| crystal | symmetry | method | result |
|---|---|---|---|
| V2MnCs2O6Br2 | #35 | r²SCAN+U shifted to the HSE06 gap | absorption threshold for vertical transitions at α = 1 μm⁻¹ 3.17 eV; calculated energy difference ΔE (absorption onset minus band gap) 0.02 eV; absorption threshold for vertical transitions at α = 10 μm⁻¹ 4.57 eV; direct-transition absorption coefficient α(589 nm) 0.00 per μm; maximum theoretical PV efficiency for a 0.5-micrometer-thick absorber (direct absorption only) 2.2 % |
| Ta3YO9 | #1 | r2SCAN | m*_DOS (electrons) 1.3 m_0; electron effective density of states (Nc) at 300 K 3.5e+19 cm^-3; splitting between the lowest and second-lowest conduction bands 0.07 eV; hole mass 7.6 m_0; density-of-states mass md* for holes 12 m_0; valence-band effective DOS at 300 K 1.1e+21 cm^-3 |
| Sc6Si2Se3S | C2/m | r2SCAN | interband ε2 averaged over 800–2500 nm 7.8 |
| NdCsS2 | #166 | r²SCAN+rVV10 | shear modulus G 25.7 GPa; Young's modulus (Y) 64.6 GPa; Poisson ratio (ν) 0.26; density ρ 4.59 g cm⁻³; B 44.1 GPa; universal elastic anisotropy index 0.65 |
| ZnY2BaO5 | #62 | r2SCAN | B 137 GPa |
| InPbRbCl6 | #163 | r²SCAN+rVV10 | bulk modulus divided by modulus of rigidity 3.55; longitudinal wave velocity 2.50 km/s; shear wave velocity 1.13 km/s; average speed of sound 1.27 km/s; Debye temperature 119 K; minimal lattice thermal conductivity (k_min) 0.26 W/(m·K) |
| TiOCl | #59 | r²SCAN+U+rVV10 | O quadrupolar coupling constant CQ (absolute value) 1.05 MHz; O NQR frequency ν_NQR (highest line) 0.313 MHz; main component Vzz of the EFG tensor at Cl -3.86 ×10²¹ V/m²; ηQ(Cl) 0.31; Cl quadrupolar coupling constant CQ (absolute value) 7.63 MHz; Cl NQR frequency ν_NQR (highest line) 3.87 MHz |
| BaSnAs | P4/nmm | r²SCAN+rVV10 | spectral extent of optical hyperbolicity 0.52 eV; interband ε2 averaged over 800–2500 nm 4.9 |